Relaxed structures from a DFT study of one Re atom on free-standing monolayer 1T-PtS2 with one S vacancy in the upper face

They can include metastable forms and reference structures, such as a clean host or a free molecule. Learned potentials proposed many of the starting structures, and made any amorphous part.

A slab (Pt16ReS31, net moment 3 μB), relaxed in r2SCAN+rVV10:
48
Lattice="14.0943 0 0 -7.0471 12.206 0 0 0 16" pbc="T T F"
S 5.363 11.581 6.119
S 6.991 7.956 6.827
S 3.764 8.216 6.807
S 0.104 2.081 7.014
S 10.466 2.081 7.014
S 5.272 4.956 7.113
S -1.786 5.083 7.13
Re 5.499 9.673 7.143
S 7.042 2.014 7.167
S 3.567 2.12 7.171
S 8.826 5.086 7.182
S 1.776 5.185 7.205
S -3.567 8.149 7.169
S -0.034 8.149 7.23
S 1.686 11.083 7.2
S -1.809 11.218 7.159
S -5.315 11.251 7.16
Pt 12.424 0.879 8.01
Pt 5.296 7.037 8.242
Pt 1.779 1.047 8.299
Pt 5.266 1.038 8.423
Pt 8.834 0.974 8.361
Pt 7.055 4.045 8.401
Pt 10.577 4.027 8.383
Pt -0.01 4.059 8.354
Pt 3.514 4.103 8.447
Pt -1.819 7.111 8.413
Pt 8.738 7.177 8.382
Pt -3.582 10.194 8.389
Pt 1.703 7.191 8.546
Pt -0.1 10.173 8.467
Pt 3.307 10.003 8.574
Pt 7.149 10.994 8.798
S 5.409 9.37 9.445
S 3.676 12.137 9.388
S 12.37 2.803 9.469
S 3.461 0.025 9.642
S 1.721 3.044 9.635
S 8.831 3.003 9.624
S -0.056 6.067 9.644
S 6.995 6.12 9.597
S 8.693 9.264 9.597
S 7.04 0.018 9.664
S 5.286 3.066 9.68
S 10.554 6.066 9.669
S 3.57 6.185 9.653
S -1.881 9.145 9.682
S 1.494 9.131 9.881

A slab (Pt16ReS31, net moment 3 μB), relaxed in r2SCAN+rVV10:
48
Lattice="14.0943 0 0 -7.0471 12.206 0 0 0 16" pbc="T T F"
Re 0.015 0.011 6.061
S -0.003 2.061 7.18
S -5.266 11.177 7.18
S 5.289 11.193 7.186
S 3.598 2.08 7.337
S 10.412 2.121 7.273
S 7.041 7.959 7.273
S 7.033 2.032 7.403
S -1.762 5.111 7.402
S 1.758 5.109 7.411
S 5.274 5.079 7.403
S 8.798 5.082 7.396
S -3.504 8.129 7.402
S 0.004 8.142 7.42
S 3.508 8.135 7.406
S -1.746 11.178 7.411
S 1.75 11.18 7.406
Pt 1.742 1.008 8.442
Pt 12.366 1.025 8.447
Pt 7.068 10.2 8.448
Pt 5.266 1.016 8.645
Pt 8.82 1.022 8.631
Pt -0.008 4.09 8.639
Pt 3.511 4.057 8.645
Pt 7.039 4.066 8.647
Pt 10.563 4.065 8.622
Pt 5.293 7.131 8.631
Pt 8.799 7.118 8.621
Pt -3.511 10.158 8.639
Pt 3.52 10.172 8.634
Pt -1.756 7.126 8.671
Pt 1.761 7.128 8.674
Pt 0.004 10.17 8.674
S 3.413 0.018 9.816
S 10.672 0.041 9.796
S 1.72 2.95 9.816
S 12.345 2.962 9.795
S 5.369 9.225 9.796
S 8.735 9.214 9.795
S 7.047 0.01 9.903
S 5.273 3.047 9.898
S 8.813 3.051 9.882
S 0 6.143 9.939
S 3.53 6.101 9.903
S 7.047 6.11 9.882
S 10.565 6.102 9.899
S -1.729 9.138 9.939
S 1.743 9.146 9.935

A slab (Pt16ReS31, net moment 1 μB), relaxed in r2SCAN+rVV10:
48
Lattice="14.0943 0 0 -7.0471 12.206 0 0 0 16" pbc="T T F"
S -0.003 2.029 6.739
S 7.045 2.032 6.744
S 3.626 2.096 6.667
S 10.465 2.096 6.668
S -1.766 5.087 6.745
S 1.761 5.087 6.745
S 5.28 5.089 6.744
S 8.81 5.089 6.744
S 7.045 8.018 6.668
S -3.527 8.137 6.745
S -0.002 8.138 6.74
S 3.522 8.137 6.746
S -5.293 11.193 6.738
S -1.763 11.192 6.744
S 1.759 11.192 6.745
S 5.288 11.193 6.739
Pt 1.792 1.037 7.951
Pt 5.291 1.022 7.992
Pt 8.8 1.022 7.993
Pt 12.298 1.037 7.953
Pt -0.002 4.071 7.987
Pt 3.527 4.074 7.993
Pt 7.045 4.07 7.982
Pt 10.562 4.074 7.993
Pt -1.764 7.122 7.992
Pt 1.759 7.122 7.992
Pt 5.282 7.114 7.993
Pt 8.808 7.114 7.992
Pt 7.045 10.136 7.951
Pt -3.525 10.173 7.985
Pt -0.002 10.173 7.992
Pt 3.52 10.172 7.987
S 3.511 0.004 9.231
S 10.579 0.004 9.233
S 1.757 3.042 9.232
S 12.333 3.042 9.232
S 5.287 3.055 9.237
S 8.803 3.055 9.237
S -0.003 6.102 9.238
S 7.045 6.1 9.237
S -1.766 9.157 9.237
S 1.761 9.157 9.238
S 5.291 9.163 9.232
S 8.799 9.164 9.231
Re -0.001 0.001 9.333
S -3.519 6.108 9.253
S 3.515 6.108 9.253
S -0.002 12.199 9.253

A slab (Pt16ReS31, net moment 3 μB), relaxed in r2SCAN+rVV10:
48
Lattice="14.0943 0 0 -7.0471 12.206 0 0 0 16" pbc="T T F"
S 10.369 2.136 5.639
S -0.038 2.118 5.844
S 3.541 2.145 5.788
S 6.966 2.095 5.808
S -1.781 5.124 5.787
S 8.761 5.135 5.825
S 7.005 8.081 5.801
S -3.56 8.183 5.846
S 1.733 11.237 5.848
S 1.73 5.168 5.883
S 5.231 5.159 5.855
S -0.026 8.191 5.85
S 3.499 8.225 5.902
S -5.335 11.247 5.91
S -1.808 11.238 5.858
S 5.289 11.299 5.945
Pt 8.74 1.088 7.035
Pt 12.187 1.314 7.005
Pt -0.061 4.116 7.032
Pt 10.564 4.071 6.955
Pt 1.749 1.099 7.115
Pt 5.237 1.075 7.09
Pt 3.469 4.137 7.111
Pt 7.015 4.122 7.072
Pt 8.791 7.133 7.095
Pt -1.794 7.153 7.069
Pt 1.72 7.179 7.127
Pt 5.249 7.175 7.132
Pt -3.557 10.212 7.115
Pt -0.035 10.226 7.097
Pt 3.502 10.28 7.141
Pt 7.028 10.192 7.151
S 7.003 0.062 8.337
S 10.519 0.178 8.337
Re 13.883 0.163 8.318
S 5.248 3.116 8.327
S 8.818 3.106 8.271
S -0.07 6.116 8.334
S 7.023 6.137 8.348
S 10.582 6.06 8.301
S -1.793 9.186 8.339
S 3.493 0.058 8.359
S 1.686 3.125 8.351
S 3.479 6.163 8.388
S 1.735 9.233 8.351
S 5.252 9.21 8.4
S 8.784 9.156 8.352
S 0.09 0.368 10.361

A slab (Pt16ReS31, net moment 3 μB), relaxed in r2SCAN+rVV10:
48
Lattice="14.0943 0 0 -7.0471 12.206 0 0 0 16" pbc="T T F"
Pt 11.998 0.856 5.709
S 5.323 10.835 5.743
S 10.33 2.38 5.87
S 3.483 8.133 6.113
S 7.045 8.084 6.105
S -0.021 8.221 6.149
S 1.78 11.29 6.083
S 3.521 2.115 6.21
S 7.022 2.1 6.192
S 1.722 5.117 6.215
S 5.229 5.088 6.186
S -1.758 5.18 6.2
S 8.748 5.19 6.196
S -3.558 8.219 6.194
S -5.341 11.299 6.182
S -1.787 11.284 6.178
S -0.432 1.925 6.858
Pt 8.889 1.135 7.328
Pt 10.54 4.227 7.319
Pt 3.538 10.209 7.278
Pt 6.996 10.228 7.326
Pt 1.654 1.071 7.43
Pt 7.026 4.133 7.431
Pt -1.771 7.23 7.428
Pt 1.735 7.179 7.403
Pt 5.257 7.153 7.385
Pt -3.56 10.27 7.419
Pt 0.011 10.274 7.376
Pt 5.273 1.087 7.454
Pt 3.453 4.114 7.476
Pt 8.788 7.198 7.46
Pt -0.152 4.146 7.55
Re 13.139 0.241 8.357
S 10.781 0.043 8.561
S 7.133 0.087 8.632
S 8.872 3.127 8.624
S 5.252 9.203 8.579
S 1.786 9.259 8.597
S 3.488 0.081 8.668
S 1.665 3.097 8.736
S 5.263 3.123 8.698
S -3.501 6.177 8.697
S -0.026 6.211 8.679
S 3.489 6.179 8.676
S 7.006 6.17 8.682
S -5.356 9.286 8.657
S -1.761 9.277 8.65
S 13.895 0.318 10.291

A slab (Pt16ReS31, net moment 1 μB), relaxed in r2SCAN+rVV10:
48
Lattice="14.0943 0 0 -7.0471 12.206 0 0 0 16" pbc="T T F"
Pt 11.542 0.763 6.325
S 10.077 2.359 6.682
S 5.336 10.847 6.754
S 0.136 2.018 7.033
S -1.723 5.087 7.081
S 8.789 5.165 7.143
S -3.505 8.14 7.148
S 0.028 8.134 7.126
S 3.537 8.109 7.121
S 7.09 8.121 7.146
S -5.219 11.211 7.1
S 1.776 11.205 7.069
S 3.577 2.044 7.188
S 6.998 2.052 7.159
S 1.791 5.08 7.156
S 5.288 5.105 7.165
S -1.736 11.205 7.159
Pt 1.77 0.974 8.344
Pt 8.82 1.062 8.291
Pt 0.024 4.033 8.335
Pt 10.58 4.072 8.276
Pt 3.563 10.172 8.278
Pt 7.104 10.297 8.302
Re 12.77 0.743 8.421
Pt 5.302 1.019 8.438
Pt 3.531 4.06 8.426
Pt 7.052 4.097 8.395
Pt -1.731 7.11 8.368
Pt 1.787 7.115 8.383
Pt 5.317 7.164 8.399
Pt 8.831 7.156 8.429
Pt -3.493 10.178 8.383
Pt 0.038 10.177 8.368
S 12.376 2.819 9.429
S 10.726 0.031 9.485
S 1.741 2.998 9.632
S 8.852 3.064 9.566
S -3.467 6.065 9.628
S 0.01 6.069 9.614
S 3.552 6.122 9.644
S -1.726 9.146 9.631
S 1.824 9.191 9.592
S -5.318 9.265 9.614
S 5.336 9.252 9.572
S 0.083 12.197 9.635
S 5.312 3.066 9.675
S 7.064 6.131 9.661
S -3.545 12.186 9.664

A slab (Pt16ReS31, net moment 5 μB), relaxed in r2SCAN+rVV10:
48
Lattice="14.0943 0 0 -7.0471 12.206 0 0 0 16" pbc="T T F"
Pt 11.549 0.775 6.324
S 10.083 2.369 6.684
S 5.34 10.858 6.751
S 0.142 2.029 7.035
S -1.717 5.097 7.083
S 8.796 5.175 7.145
S -3.499 8.15 7.15
S 0.033 8.145 7.128
S 3.542 8.119 7.121
S 7.096 8.131 7.146
S -5.212 11.221 7.099
S 1.781 11.214 7.07
S 3.583 2.055 7.19
S 7.003 2.062 7.161
S 1.796 5.09 7.158
S 5.294 5.115 7.166
S -1.73 11.215 7.161
Pt 1.776 0.984 8.345
Pt 8.825 1.072 8.292
Pt 0.03 4.043 8.336
Pt 10.586 4.081 8.279
Pt 3.568 10.183 8.278
Pt 7.11 10.308 8.301
Re 12.776 0.753 8.42
Pt 5.307 1.029 8.44
Pt 3.538 4.07 8.427
Pt 7.059 4.107 8.397
Pt -1.726 7.12 8.37
Pt 1.793 7.125 8.385
Pt 5.323 7.174 8.399
Pt 8.836 7.166 8.43
Pt -3.488 10.188 8.384
Pt 0.044 10.187 8.37
S 12.382 2.829 9.43
S 10.732 0.041 9.485
S 7.136 0.002 9.637
S 1.747 3.008 9.633
S 8.858 3.073 9.568
S -3.462 6.076 9.63
S 0.016 6.079 9.616
S 3.558 6.132 9.645
S -1.721 9.156 9.634
S 1.831 9.202 9.594
S -5.314 9.276 9.614
S 5.343 9.263 9.571
S 5.318 3.076 9.676
S 7.07 6.142 9.662
S -3.539 12.196 9.665

A slab (Pt16ReS31, net moment 3 μB), relaxed in r2SCAN+rVV10:
48
Lattice="14.0943 0 0 -7.0471 12.206 0 0 0 16" pbc="T T F"
S -0.675 1.702 5.91
S 10.241 2.373 7.135
S 5.472 10.736 7.137
Pt 11.73 0.652 7.338
S 1.739 11.185 7.269
S 6.947 2.113 7.427
S 3.578 8.041 7.407
S 3.542 2.053 7.505
S 1.769 5.12 7.52
S 5.281 5.085 7.521
S -1.719 5.183 7.513
S 8.822 5.15 7.545
S 7.117 8.062 7.533
S -3.509 8.15 7.541
S 0.02 8.153 7.471
S -5.224 11.177 7.502
S -1.765 11.217 7.471
Re -0.329 1.899 8.052
Pt 8.764 1.084 8.518
Pt 3.585 10.119 8.502
Pt 1.722 0.929 8.73
Pt 5.286 1.035 8.74
Pt 7.042 4.093 8.75
Pt 10.595 4.096 8.698
Pt 5.323 7.123 8.748
Pt 1.808 7.166 8.72
Pt 7.144 10.139 8.66
Pt 0.039 10.208 8.663
Pt 3.504 4.059 8.764
Pt 0.017 4.223 8.805
Pt 8.852 7.135 8.83
Pt -1.719 7.182 8.782
Pt -3.477 10.194 8.767
S 10.743 0.094 9.401
S -1.671 2.939 9.796
S 7.131 0.026 9.893
S 8.831 3.02 9.901
S 5.297 9.221 9.901
S 1.842 9.262 9.88
S 1.723 3.019 9.987
S 5.29 3.058 10.002
S -3.445 6.095 10.05
S 3.542 6.126 9.989
S -5.254 9.226 10.042
S -1.677 9.227 10.004
S 7.066 6.108 10.055
S 0.067 6.314 10.09
S -3.436 12.186 10.061

A slab (Pt16ReS31, net moment 3 μB), relaxed in r2SCAN+rVV10:
48
Lattice="14.0943 0 0 -7.0471 12.206 0 0 0 16" pbc="T T F"
S 0.052 1.752 6.191
S 5.275 11.148 6.557
S -5.299 11.165 6.557
S 10.534 2.101 6.697
S -3.531 8.077 6.688
S 3.476 8.085 6.75
S 6.998 8.086 6.723
S -1.76 11.207 6.693
S 1.751 11.213 6.697
S 7.028 2.042 6.78
S 3.531 2.075 6.764
S -1.721 5.032 6.778
S 5.206 5.066 6.827
S 8.78 5.074 6.767
S -0.016 8.131 6.793
S 1.66 5.007 6.899
Re -0.117 3.604 7.455
Pt 12.432 1.032 7.673
Pt 1.657 0.959 7.768
Pt 7.042 10.222 7.8
Pt -3.552 10.169 7.869
Pt 3.538 10.2 7.901
Pt 5.248 1.013 7.996
Pt 8.833 1.037 7.971
Pt 7.024 4.068 8.031
Pt 10.579 4.079 8.009
Pt -1.778 7.145 8.042
Pt 5.254 7.13 8.025
Pt 8.777 7.131 7.979
Pt -0.007 10.204 7.972
Pt 3.468 4.025 8.106
Pt 1.706 7.133 8.079
S 10.74 0.061 9.085
S 8.76 9.232 9.128
S -3.658 12.18 9.13
S 7.05 0.016 9.216
S -1.618 3.04 9.158
S 10.542 6.121 9.245
S 1.798 9.235 9.213
S -1.823 9.259 9.216
S 5.319 9.251 9.156
S 5.303 3.016 9.302
S 8.796 3.043 9.263
S 3.485 6.1 9.319
S 7.028 6.12 9.264
S 1.909 2.706 9.465
S -0.078 6.599 9.628
Pt 0.445 4.433 9.809

A slab (Pt16ReS31, net moment 3 μB), relaxed in r2SCAN+rVV10:
48
Lattice="14.0943 0 0 -7.0471 12.206 0 0 0 16" pbc="T T F"
Pt 12.574 2.065 6.05
S 10.341 2.276 6.437
S 0.584 2.264 6.689
S -1.744 5.068 7.053
S 3.645 2.053 7.183
S 1.828 5.133 7.201
S 8.728 5.103 7.188
S -3.553 8.105 7.196
S 7.012 8.058 7.211
S -5.321 11.129 7.158
S 5.306 5.089 7.262
S -0.004 8.118 7.27
S 3.511 8.168 7.327
S -1.77 11.149 7.275
S 7.11 1.946 7.363
S 1.716 11.176 7.432
S 5.185 11.336 7.372
Re 11.402 1.187 8.12
Pt 1.812 0.969 8.241
Pt 0.052 4 8.264
Pt 10.546 4.011 8.263
Pt -1.791 7.052 8.423
Pt 5.256 0.978 8.528
Pt 3.54 4.045 8.463
Pt 7.048 4.048 8.511
Pt 1.75 7.089 8.521
Pt 5.287 7.136 8.532
Pt 8.775 7.116 8.467
Pt -3.565 10.125 8.454
Pt 7.029 10.264 8.461
Pt -0.056 10.115 8.577
Pt 3.498 10.152 8.629
Pt 8.774 0.925 8.775
S 12.35 2.82 9.386
S 1.718 2.954 9.583
S 10.559 5.974 9.616
S 8.869 3.083 9.72
S -0.063 5.978 9.668
S 7.044 6.092 9.749
S -1.844 9.061 9.746
S 8.748 9.169 9.681
S -3.651 12.166 9.681
S 5.277 3.03 9.757
S 3.52 6.068 9.759
S 1.708 9.085 9.839
S 5.343 9.193 9.78
S -0.18 12.116 9.879
S 3.5 12.153 9.95

A slab (Pt16ReS31, net moment 3 μB), relaxed in r2SCAN+rVV10:
48
Lattice="14.0943 0 0 -7.0471 12.206 0 0 0 16" pbc="T T F"
S 5.589 11.367 6.16
S 0.486 2.147 6.825
S -4.948 11.558 6.826
S 10.281 1.926 6.926
S -1.773 5.06 6.892
S 6.806 7.944 6.926
S -3.554 8.145 6.892
S 3.812 2.204 7.048
S 8.725 5.039 7.001
S 1.858 5.126 7.094
S -0.032 8.122 7.112
S -1.682 11.256 7.094
S 7.102 1.995 7.206
S 5.277 5.156 7.206
Pt 12.497 1.364 7.268
S 3.406 8.15 7.304
Pt 7.427 10.143 7.268
S 1.712 11.084 7.304
Pt 10.522 4.007 8.144
Pt 8.729 7.113 8.144
Pt 0.053 4.064 8.173
Pt -1.842 7.076 8.215
Pt -3.504 10.224 8.173
Pt 1.933 1.119 8.297
Pt 5.334 1.031 8.423
Pt 3.558 4.108 8.423
Pt 7.049 4.072 8.377
Pt 1.656 7.062 8.439
Pt -0.106 10.113 8.439
Re 5.398 11.256 8.413
Pt 8.808 0.947 8.469
Pt 5.222 7.158 8.469
Pt 3.248 10.015 8.716
S 12.357 2.824 9.08
S 8.622 9.293 9.08
S 10.492 6.06 9.385
S -0.176 5.998 9.535
S -1.943 9.059 9.535
S 1.732 3.073 9.576
S 8.862 3.064 9.569
S 7.082 6.146 9.57
S -3.522 12.173 9.576
S 5.315 3.071 9.694
S 3.451 6.114 9.74
S -0.029 12.142 9.739
S 1.4 8.948 9.84
S 5.194 9.243 9.764
S 3.553 12.087 9.764

A slab (Pt16ReS31, net moment 1 μB), relaxed in r2SCAN+rVV10:
48
Lattice="14.0943 0 0 -7.0471 12.206 0 0 0 16" pbc="T T F"
Pt 12.291 1.498 6.297
S 0.38 2.1 6.347
S 10.122 2.127 6.453
S -5.155 11.07 6.614
S 3.561 1.977 6.744
S 5.375 11.39 6.703
S 6.949 1.987 6.759
S -1.779 4.95 6.756
S 5.257 4.981 6.774
S 1.771 5.084 6.821
S -3.52 8.022 6.824
S -1.719 11.097 6.802
S 8.794 5.08 6.866
S 0.023 8.058 6.863
S 1.763 11.081 6.878
S 6.986 8.182 7.008
S 3.596 8.252 7.07
Pt 1.757 0.851 7.835
Pt 0.017 3.901 7.932
Pt 5.244 0.944 8.04
Pt 8.707 0.985 8.015
Pt 10.539 3.933 8.001
Pt 3.502 3.982 8.033
Pt 7.003 4.031 8.044
Pt -3.492 10.076 8.01
Pt 7.188 10.416 8.004
Pt -1.755 6.987 8.05
Pt 1.779 7.072 8.135
Pt 8.796 7.089 8.126
Pt 0.002 10.085 8.112
Pt 5.279 7.083 8.163
Pt 3.533 10.306 8.298
Re 12.371 0.33 8.646
S 12.403 2.692 9.183
S 1.718 2.845 9.183
S -3.617 12.11 9.233
S 5.251 2.977 9.284
S 8.758 2.994 9.262
S -0.016 5.909 9.28
S 3.529 5.999 9.344
S 10.598 5.951 9.304
S -1.769 9.029 9.319
S -5.269 9.193 9.298
S -0.051 12.147 9.33
S 7.032 6.038 9.357
S 1.734 9.09 9.428
S 10.277 0.1 9.536
S 5.546 10.403 9.703

A slab (Pt16ReS31, net moment 1 μB), relaxed in r2SCAN+rVV10:
48
Lattice="14.0943 0 0 -7.0471 12.206 0 0 0 16" pbc="T T F"
S 0.295 2.276 6.261
S -5.143 11.186 6.445
S 3.598 2.111 6.576
S -3.511 8.095 6.649
S -1.679 11.199 6.619
S 5.521 11.217 6.594
S 7.103 2.078 6.711
S -1.784 5.072 6.655
S 5.297 5.137 6.732
S 8.811 5.08 6.743
S 1.836 5.163 6.663
S 1.652 11.308 6.702
S 10.597 1.918 6.829
S 0.01 8.087 6.779
S 7.007 8.109 6.776
S 3.409 8.263 7.059
Pt 12.681 1.122 7.553
Pt 1.751 0.997 7.652
Pt 0.046 4.074 7.809
Pt -3.461 10.174 7.817
Pt 7.311 10.314 7.814
Pt 5.268 1.043 7.87
Pt 3.534 4.076 7.929
Pt 10.596 4.014 7.954
Pt 7.043 4.11 7.987
Pt -1.79 7.074 7.952
Pt 8.816 7.129 7.966
Pt -0.023 10.14 8.009
Pt 8.758 1.042 8.076
Pt 1.687 7.024 8.109
Pt 5.27 7.207 8.108
Pt 2.73 10.097 8.41
Re 4.875 11.197 8.771
S 3.445 0.014 9.027
S -1.622 2.937 9.028
S 1.735 2.953 9.033
S -5.16 9.226 9.13
S 6.908 0.008 9.225
S 5.268 3.038 9.178
S -0.111 5.963 9.24
S 10.562 6.06 9.182
S -1.828 9.133 9.187
S 8.809 3.095 9.264
S 3.523 6.05 9.298
S 7.072 6.121 9.257
S 5.794 9.318 9.458
S 1.351 8.811 9.634
S 2.986 12.105 9.739

A slab (Pt16ReS31, net moment 1 μB), relaxed in r2SCAN+rVV10:
48
Lattice="14.0943 0 0 -7.0471 12.206 0 0 0 16" pbc="T T F"
S 7.045 8.024 6.643
S -5.27 11.164 6.643
S 5.266 11.164 6.643
S -0.002 1.998 6.69
S 3.557 2.024 6.684
S 7.045 1.997 6.71
S 10.533 2.024 6.683
S -1.765 5.048 6.719
S 1.761 5.048 6.719
S 5.281 5.044 6.718
S 8.809 5.044 6.718
S -3.525 8.094 6.713
S -0.002 8.095 6.716
S 3.521 8.094 6.713
S -1.766 11.149 6.708
S 1.762 11.149 6.708
Pt 1.77 0.989 7.896
Pt 12.32 0.989 7.896
Pt -3.531 10.135 7.946
Pt 3.527 10.135 7.946
Re 7.045 10.101 7.872
Pt 5.278 0.978 7.957
Pt 8.812 0.978 7.957
Pt -0.002 4.026 7.955
Pt 3.518 4.029 7.97
Pt 7.045 4.028 7.96
Pt 10.572 4.029 7.97
Pt -1.765 7.082 7.966
Pt 1.761 7.082 7.966
Pt 5.283 7.08 7.963
Pt 8.807 7.079 7.963
Pt -0.002 10.135 7.957
S 1.747 2.984 9.195
S 5.284 3.009 9.211
S 8.807 3.009 9.211
S 12.343 2.984 9.195
S -0.002 6.061 9.215
S 3.523 6.066 9.216
S 7.045 6.062 9.211
S 10.568 6.066 9.216
S -1.77 9.124 9.204
S 1.766 9.124 9.204
S 5.277 9.125 9.232
S 8.814 9.125 9.232
S -3.557 12.171 9.183
S -0.002 12.168 9.205
S 3.553 12.171 9.182
Pt 7.045 12.08 9.357

A slab (Pt16ReS31, net moment 3 μB), relaxed in r2SCAN+rVV10:
48
Lattice="14.0943 0 0 -7.0471 12.206 0 0 0 16" pbc="T T F"
S 5.557 11.286 6.191
S 0.032 2.066 6.558
S -5.271 11.213 6.558
S 10.496 2.03 6.7
S 3.544 2.103 6.725
S -1.788 5.082 6.7
S -3.538 8.126 6.695
S -1.713 11.225 6.689
S 7.043 2.065 6.77
S 8.793 5.097 6.783
S 1.783 5.154 6.754
S 5.263 5.165 6.831
S 7.015 8.11 6.767
S -0.002 8.153 6.795
S 1.826 11.18 6.777
S 3.541 8.264 6.902
Re 3.866 10.505 7.45
Pt 12.372 0.923 7.673
Pt 1.715 0.996 7.801
Pt 7.046 10.292 7.768
Pt -0.017 4.042 7.904
Pt -3.536 10.197 7.87
Pt 5.26 1.039 7.98
Pt 8.804 1.003 8.011
Pt 10.566 4.037 7.974
Pt 3.499 4.091 8.028
Pt 7.036 4.088 8.034
Pt -1.793 7.109 7.974
Pt 8.794 7.153 7.998
Pt -0.031 10.173 8.044
Pt 1.723 7.162 8.083
Pt 5.296 7.19 8.111
S 3.432 0.003 9.128
S 12.365 2.873 9.088
S -5.33 9.284 9.131
S 7.016 0.015 9.246
S 1.695 2.974 9.159
S -0.052 6.032 9.216
S 10.559 6.092 9.218
S -1.884 9.155 9.218
S 3.607 12.08 9.159
S 5.262 3.058 9.267
S 8.81 3.064 9.265
S 3.506 6.137 9.323
S 7.088 6.105 9.305
S 5.659 9.202 9.467
S 1.294 8.976 9.63
Pt 3.431 9.613 9.809

A slab (Pt16ReS31, net moment 3 μB), relaxed in r2SCAN+rVV10:
48
Lattice="14.0943 0 0 -7.0471 12.206 0 0 0 16" pbc="T T F"
S 13.291 1.373 5.7
S 1.086 3.799 6.741
S 10.361 2.372 7.175
S 5.413 10.654 7.195
Pt 11.842 0.616 7.395
S 1.736 11.191 7.387
S 7.015 2.125 7.51
S 3.597 2.084 7.568
Re -0.201 2.23 7.642
S 5.314 5.099 7.576
S 8.858 5.204 7.609
S -1.662 5.407 7.555
S 3.445 7.942 7.572
S 7.093 8.027 7.591
S -5.29 11.242 7.591
S -1.754 11.272 7.601
S -3.521 8.248 7.665
S 0.01 8.188 7.665
Pt 8.85 1.11 8.586
Pt 3.556 10.081 8.597
Pt 1.705 1.077 8.697
Pt 10.696 4.168 8.689
Pt 7.098 10.136 8.726
Pt 5.322 1.098 8.833
Pt 3.558 4.061 8.841
Pt 7.103 4.122 8.813
Pt 0.244 4.575 8.794
Pt 5.292 7.106 8.841
Pt 0.042 10.26 8.809
Pt 8.843 7.179 8.917
Pt -1.765 7.296 8.949
Pt -3.521 10.291 8.868
Pt 1.706 7.128 8.983
S 10.836 0.107 9.455
S -1.404 2.985 9.488
S 8.961 3.072 9.919
S 7.2 0.1 10.005
S 1.767 3.15 9.998
S 5.274 9.193 9.983
S 1.837 9.284 10.011
S 3.52 0.118 10.1
S 5.373 3.112 10.069
S -3.465 6.129 10.138
S 3.518 6.079 10.093
S 7.071 6.129 10.122
S -5.29 9.281 10.124
S -1.724 9.347 10.165
S -0.05 6.318 10.3

A slab (Pt16ReS31, net moment 1 μB), relaxed in r2SCAN+rVV10:
48
Lattice="14.0943 0 0 -7.0471 12.206 0 0 0 16" pbc="T T F"
S 0.018 2.07 6.642
S 10.507 2.099 6.643
S 5.287 11.198 6.642
S 3.566 2.079 6.679
S 7.044 2.062 6.713
S -1.767 5.116 6.71
S 1.758 5.112 6.704
S 5.285 5.113 6.704
S 8.807 5.117 6.712
S 7.053 8.12 6.678
S -3.524 8.164 6.713
S -0.004 8.167 6.711
S 3.523 8.169 6.704
S -5.285 11.216 6.685
S -1.761 11.217 6.713
S 1.757 11.22 6.71
Pt 1.776 1.049 7.893
Re 12.304 1.061 7.875
Pt -0.002 4.091 7.943
Pt -3.528 10.202 7.949
Pt 3.526 10.203 7.943
Pt 7.05 10.185 7.893
Pt 5.282 1.043 7.964
Pt 8.806 1.046 7.961
Pt 3.52 4.092 7.952
Pt 7.044 4.098 7.955
Pt 10.568 4.098 7.96
Pt -1.763 7.148 7.961
Pt 1.762 7.147 7.953
Pt 5.287 7.153 7.951
Pt 8.809 7.152 7.963
Pt 0 10.2 7.961
S 3.492 0.031 9.189
S 7.047 0.028 9.211
S 10.574 0.017 9.232
S -1.751 3.082 9.232
S 1.748 3.051 9.179
S 5.281 3.082 9.205
S 8.806 3.081 9.208
S -3.524 6.131 9.211
S 0.003 6.122 9.2
S 3.523 6.131 9.2
S 7.043 6.133 9.204
S -5.304 9.207 9.189
S -1.766 9.184 9.21
S 1.77 9.183 9.2
S 5.303 9.207 9.179
Pt 14.021 0.07 9.358
